Calculated properties

| Crystal | Space group | Case | Theory | Remark | Result |
|---|---|---|---|---|---|
| orthorhombic zinc metasilicate (ZnSiO3) | Ibam, orthorhombic | Mn dopant on a Si site, substitution level 1/8 | DFT (PBEsol) | - | net spin magnetisation per cell 3 Bohr magnetons; maximum local spin moment 2.279 Bohr magnetons |
| tetragonal Mo8V(110) surface | I4/mmm, tetragonal | 13.2 Å thick film | AM05 | - | N(E) within ~0.2 eV of EF 0.728 states/eV per atom |
| tetragonal iron hemiboride (Fe2B) | I4/mcm, tetragonal | - | PBEsol+DMFT | - | largest screened d-shell local moment in the paramagnetic phase 0.864 Bohr magnetons; max. instantaneous d moment 1.933 Bohr magnetons |
| tetragonal CaCs2F4(001) surface | I4/mmm, tetragonal | 22.1 Å thick film | HSEsol | - | electron affinity (EA) 0.4 eV |
| monoclinic Ge2O6V(001) surface | C2/c, monoclinic | 7.8 Å thick film | hybrid DFT (HSE06) | doubtful: it includes the strain energy of another functional's geometry | γ_surf 1.4 J/m2 |
| hexagonal CaO3Pd | P6_322, hexagonal | - | SevenNet-0 (machine-learned potential) | - | elastic stiffness c44 38.47 GPa; Voigt-Reuss-Hill Poisson ratio ν_VRH 0.339; longitudinal sound velocity vl (polycrystalline) 5.406 km s⁻¹; transverse elastic wave velocity in the polycrystal 2.671 km s⁻¹; elastic Debye temperature θD 371.2 K |
| tetragonal GeLaPRu2 | I4mm, tetragonal | neutral vacant Ru site, 25 atoms per supercell | DFT (r2SCAN) | - | N(E) within ~0.4 eV of EF 0.457 states/eV per atom |
| orthorhombic AlGa5P6 | Pmm2, orthorhombic | neutral antisite Al on the P sublattice (site 2 of 4), 24 atoms per supercell | DFT (r2SCAN) | doubtful: the moment doesn't fit the electron count, so bands are partly filled on this k-mesh | net spin magnetisation per cell 0.777 Bohr magnetons; maximum local spin moment 0.112 Bohr magnetons |
| Sc3Rh4Cu | R-3m | neutral Sc-on-Rh antisite (14-fold site), 32-atom cell, from the pure elements | vdW-DF2 | doubtful: it includes the strain energy of another functional's geometry | E_form 2.4 eV |
| Fe2VW | - | thin (110)-oriented layer, thickness ≈ 8 Å | DFT (r2SCAN) | - | N(E) within ~0.2 eV of EF 0.919 states/eV per atom |
| cubic CrMn2Si | Fm-3m, cubic | Cd dopant on a Mn site, substitution level 1/16 | DFT (r2SCAN) | - | substitution energy E_sub 3.7 eV |
| tetragonal B2CoMg2Rh5 | P4/mbm, tetragonal | neutral vacant Co site, 40 atoms per supercell | DFT (PBEsol) | - | N(E) within ~0.4 eV of EF 0.571 states/eV per atom; spin polarisation of the electronic states near the Fermi level -28.04 %; net spin magnetisation per cell 8.33 Bohr magnetons; maximum local spin moment 2.088 Bohr magnetons |
| hexagonal AlNTi2 | P6_3/mmc, hexagonal | Co dopant on a Ti site, substitution level 1/16 | DFT (PBEsol) | - | substitution energy E_sub 2.7 eV |
| orthorhombic O16Pt4SSe3 | Imm2, orthorhombic | - | DFT (PBEsol) | - | average volume per atom 12 A^3/atom |
| tetragonal FeNi2(110) surface | I4/mmm, tetragonal | 7.0 Å thick film | r²SCAN+rVV10 | doubtful: it includes the strain energy of another functional's geometry | γ_surf 2.8 J/m2 |
| La2Pt3InSi4 | C222 | - | DFT (r2SCAN) | - | N(E) within ~0.4 eV of EF 0.299 states/eV per atom |